First-principles data

* tin silicide SnSi11 [P3m1]: PBE density of states within about 0.4 eV of the Fermi level 0.074 states/eV per atom
* NbW3Se8 [Imm2], at 6 GPa: PBE+D3(BJ) volume 18.5 Å³/atom
* Hg2RbAsSe [I-4m2], using the RbCd2AsSe cell parameters: PBEsol mean distance to the nearest neighbour 2.746 Å, mean distance from the Hg site to its 3 nearest neighbours 2.607 Å
* lutetium aluminum zirconium oxide LuAlZrO5 [Amm2], at a pressure of 6 GPa: AM05 theoretical band gap 3.63 eV
* AlBN2 [P3m1], -3% equibiaxial strain in (0001): PBE theoretical band gap 3.45 eV
* ZnSeCl [P21/m]: LDA (remark: doubtful) density of states within about 0.2 eV of the Fermi level 0.144 states/eV per atom
* scandium indium nitride Sc5In2N7 [R-3m], +2.25% equibiaxial strain in (0001): LDA hole mass (harmonic mean over directions) 0.552 m_e
* hafnium iron tin carbide Hf2Fe4SnC [P4/mmm]: PBEsol theoretical band gap 0.00 eV